| formula | symmetry | method | real part ε1 of the complex permittivity for 633 nm light | imaginary permittivity ε″ at 633 nm |
|---|---|---|---|---|
| Zr₂Ni₄AlSb | P3̄m1 | DFT-r2SCAN | 14 | 16 |
| PdZn₁₅ | P6̄m2 | DFT-r2SCAN | -13 | 46 |
| Sc3RhPdPtGa3 | P-6 | DFT-r2SCAN | 5.0 | 19 |
| MoPd₄ | I4/m | DFT-r2SCAN | -2.8 | 62 |